DFT (r2SCAN) predicts that a neutral Sn vacancy in CdSnAs2 (P-4m2) (32-atom cell) has an average outward displacement of the defect's nearest neighbors of -0.400 Å and a largest displacement of a host atom of 0.414 Å.

DFT (PBEsol) predicts that triclinic Ba₂CaB₂Se₅S (P1, triclinic) has a heat of formation of -1.19 eV atom⁻¹.

optB88-vdW gives hexagonal TiNbCAs (P6̄m2, hexagonal) an electronic DOS in a window of about ±0.2 eV centered on the Fermi energy of 0.326 states/eV per atom.

DFT (PBEsol) gives orthorhombic titanium niobium silicide TiNbSi₄ (F222, orthorhombic) a unit-cell parameter a of 4.781 Å, a cell length b of 8.254 Å, a lattice constant c of 8.569 Å, a crystal density of 4.971 g/cc, an average nearest-neighbour interatomic distance of 2.533 Å and a closest atom–atom distance of 2.516 Å.